| Crystal | Space group | Method | Result |
|---|---|---|---|
| intermetallic La₈NiSn₂ | C2/m, #12 | r²SCAN | electric field gradient Vzz at Ni 10.5 ×10²¹ V/m²; Ni quadrupolar asymmetry parameter ηQ 0.32; magnitude of the Ni quadrupole coupling constant 41.0 MHz; highest NQR transition frequency for Ni 20.8 MHz; electric field gradient Vzz at Sn -5.29 ×10²¹ V/m²; Sn quadrupolar asymmetry parameter ηQ 0.62 |
| intermetallic ScMg₂Ir | Cmcm, #63 | r²SCAN | ρλ along the worst axis 23.1 ×10⁻¹⁶ Ω m² |
| scandium cobalt antimonide Sc₁₂Co₆Sb | Im-3, #204 | r²SCAN | elastic shear modulus 40.0 GPa; Young's modulus 103 GPa; Poisson's ratio ν 0.28; mass density 4.65 g cm⁻³; bulk modulus under hydrostatic loading 78.3 GPa; Ranganathan–Ostoja-Starzewski anisotropy index 0.04 |
| Ti₄OTe₉I₄ | C2/c, #15 | HSE | computed direct band gap 1.33 eV; computed band gap with SOC 1.05 eV; computed min. direct gap (incl. SOC) 1.18 eV |
| radium calcium bismuth oxide Ra₂Ca₂Bi₂O | I4/mmm, #139 | r²SCAN | non-SOC r2SCAN band gap 0.75 eV |
| sodium praseodymium osmium oxide NaPr₂OsO₆ | P2₁/c, #14 | r²SCAN | average on-site plus induced spin moment μs per Os 3 μB |
| AcCrGeO6 | P-31c | HSE | computed direct band gap 2.37 eV; computed band gap with SOC 2.36 eV |
| intermetallic YAu₈In₂ | C2/m, #12 | r²SCAN | DOS(EF) (with SOC) 0.31 per eV per atom |
| BaAuSbTe₃ | P2₁/m, #11 | r²SCAN+rVV10 | electron effective mass along the b axis 0.12 mₑ; electron effective mass m* along a direction tilted 5° from the reciprocal axis a* 0.44 mₑ; effective electron mass at 5° to the c direction 2.8 mₑ |
| Y(SeH)Se | Pmn2₁, #31 | r²SCAN+rVV10 | average volume of yttrium atoms by Bader partitioning 15.3 Å^3; average volume of hydrogen atoms by Bader partitioning 7.7 Å^3; average volume of selenium atoms by Bader partitioning 36.8 Å^3 |
| hafnium zirconium carbide Hf₂ZrC₃ | Pnma, #62 | r²SCAN | partial DOS of Hf 5d states at EF per eV and Hf atom 0.071; partial DOS of Zr 4d states at EF per eV and Zr atom 0.085; partial DOS of C 2p states at EF per eV and C atom 0.15 |
| iron cobalt platinum silicide Fe₄CoPtSi₂ | P-4m2, #115 | r²SCAN | mean net atomic charge of Fe from Bader analysis 0.26 e; mean net atomic charge of Co from Bader analysis -0.28 e; mean net atomic charge of Pt from Bader analysis -1.38 e; mean net atomic charge of Si from Bader analysis 0.30 e |
| LaRh2AsP | P4/nmm | r²SCAN | electric field gradient Vzz at La 3.31 ×10²¹ V/m²; La quadrupolar asymmetry parameter ηQ 0.00; magnitude of the La quadrupole coupling constant 16.5 MHz; highest NQR transition frequency for La 3.53 MHz; electric field gradient Vzz at As -10.1 ×10²¹ V/m²; As quadrupolar asymmetry parameter ηQ 0.00 |
| intermetallic Ca₄Mg | C2/m, #12 | r²SCAN | bulk modulus B 20 GPa |
| potassium gadolinium niobium oxide KGd₂NbO₆ | C2/m, #12 | r²SCAN | shortest Nb–O bond length 1.84 angstrom; shortest Gd–O bond length 2.26 angstrom; shortest K–O bond length 2.57 angstrom |
| TaNiPd6 | I4/mmm | r²SCAN | density of states at the Fermi energy 0.34 per eV per atom |